Computed values

Compound	Space group	System	Theory	Result	experiment
Mo₂O₅F₂	Cm	-	r2SCAN+rVV10	mass per unit volume 4.26 g/cm^3; energy relative to competing phases 58 meV/atom; cohesive energy 5.35 eV atom⁻¹	-
LiLa2O2(AsO4)	P2/c	-	r2SCAN, from the elastic constants	compressional wave speed in the polycrystal 5.44 km s⁻¹; shear-wave speed in the polycrystal 2.75 km s⁻¹; θD from the elastic constants Cij 370 K	-
ZnTaNbO₆	P1	-	HSE06	theoretical band gap 5.2 eV	-
Ag2AsS3	Cm	-	r²SCAN	theoretical band gap 1.1 eV	-
Hf₂Be₂C₃	R-3m	-	r²SCAN	magnetic moment per atom 0.0 Bohr magnetons per atom	-
AlGe₂P	Pmm2	-	HSE06	theoretical band gap 0.8 eV	-
Mg₃MnO₄	Cmmm	-	r2SCAN+U	G-modulus 112 GPa; Young's modulus (Y) 274 GPa	-
Ba₃IrO₆	C2/m	(11-1) facet	r²SCAN	specific surface energy 0.8 J m-2	-
Hg₂MoO₄	P2/c	-	HSE06	volume per atom 22 Å^3/atom	-
GdMnCu₄	F-43m	-	r²SCAN	formation enthalpy -0.1 eV atom⁻¹	-
SrZnSiS₄	P3₁	-	r2SCAN+rVV10	hydrostatic piezoelectric charge coefficient 0.3 pC/N; minimum principal strain per unit electric field along the polar axis -0.4 pC/N; highest piezoelectric charge constant in shear 2.8 pC/N; maximum thickness-shear electromechanical coupling coefficient k² 0.2 %	-
Cd₂Si₃Se₇S	Cm	-	HISS	theoretical HISS band gap 3.29 eV; theoretical HISS minimum direct gap minus fundamental gap 0.41 eV	-
Na2LuS2	P-3m1	spin-orbit: if heavy	the Boltzmann equation for a metal (on r2SCAN's electron-phonon coupling, with PBEsol's spin-orbit correction)	phonon contribution to the electrical resistivity at room temperature at the r2SCAN level, with any spin-orbit coupling (SOC) correction included 26.19 μΩ·cm; ρph(300 K) along the most conductive axis 17.52 μΩ·cm; ratio of the resistivity along the least conductive direction to that along the most conductive 148.57; electronic mean free path ℓ at room temperature from r²SCAN, with any spin–orbit coupling correction included 21.4 nm; τ_Drude (300 K, r2SCAN, SOC-corrected where applicable) 31.3 fs; line resistivity at 8 nm linewidth and 300 K (square cross-section, r2SCAN with any spin-orbit coupling correction) 41.5 μΩ·cm	-
CuCdZnAlTe₄	I-4	-	r²SCAN	magnetic moment per atom 0.0 Bohr magnetons per atom	-
Nb₂O₅	P2₁/c	-	HSE06	theoretical band gap 3.3 eV	Nb2O5 (phase not stated): band gap = 3.48 eV
NaNb3O5F6	C2/c	-	r2SCANh	theoretical minimum direct band gap 4.74 eV; mass per unit volume 3.62 g/cm^3	-